{"formula": "vacuum-separated Hf0.5Zr0.5O2 (101) slab containing 8 cation planes and constructed from the non-centrosymmetric orthorhombic structure (space group Pca2_1)", "case": "both faces modified, each with 2 × (2 F replacing one O) per 37 Å² cell, Hf and Zr occupying alternate planes, polar along c", "xc": "r2SCAN+rVV10", "remark": "not checked against measurements; it may have no barrier to the lower form; only metastable", "⟨dM–F⟩ for μ_3-F at the positive polar surface [Å]": 2.29, "average Bader charge on F atoms bonded to 3 cations at the positively polarized surface [e]": -0.79}
{"formula": "a free-standing (0001) film of 4 cation layers cut from hexagonal (P-3m1) La2O3", "case": "indexed on a 3.9 × 3.9 × 6.1 Å cell, 2×2 cell, with 3 × (O replaced by 2 F) on each face per 53 Å² cell", "xc": "r2SCAN+rVV10", "remark": "not checked against measurements; the film left that phase as it relaxed, and what it became depends on the search; the phase may yet survive in DFT", "mean cation–F bond length for 3-coordinate F at the surface [Å]": 2.57, "mean Bader charge qB of μ_3-F at the surface [e]": -0.83, "mean cation–O bond length for 3-coordinate O at the surface [Å]": 2.31, "mean Bader charge qB of μ_3-O at the surface [e]": -1.31, "mean cation–O bond length for 4-coordinate O at the surface [Å]": 2.39, "mean Bader charge qB of μ_4-O at the surface [e]": -1.34}